At the r2SCAN+rVV10 level, a single Mn adatom on Rh(100) shows a shortest distance to an Rh atom at the most stable adsorption site of 2.56 Å, a vertical adatom height in the most favourable adsorption site, referenced to the clean surface's outermost atom of 1.73 Å, a Bader charge at the lowest-energy site of 0.73 e and an adatom spin moment magnitude (Hirshfeld) at the preferred adsorption site of 4.48 μ_B.